With DFT-PBEsol, we obtain for Au3Mn2 (I4/mmm) (remark: not the ground state) a cell volume per atom of 15.9 A^3/atom.
Calculations on CsBeAs (C2/m) with WC yield a ΔHf of -0.44 eV per atom.